[DFT (PBEsol)] V₂HfGeO₈ (P4̄m2): near-Fermi-level density of states (DOS, window half-width ≈ 0.4 eV) = 0.315 states/eV per atom, spin polarisation of the electronic states near the Fermi level = 91.64 %, maximum spin magnetic moment on a single atom = 0.988 μ_B